Computed values

ordered Mg₀.₆Zn₀.₄O (space group C2/m), +1.5% (010) biaxial strain, out-of-plane dimension fixed | MACE-MPA-0 (machine-learned potential) | strain energy: 5.156 meV atom⁻¹ | direction-averaged in-plane stress σip (positive for tension): 5.397 GPa
Pd₃Cu₅ (space group Cmmm), uniaxial strain ∥ [001]: +2.4%, transverse dimensions constant | SevenNet-0 (machine-learned potential) | strain energy: 4.350 meV atom⁻¹ | σ (uniaxial, tension positive): 4.248 GPa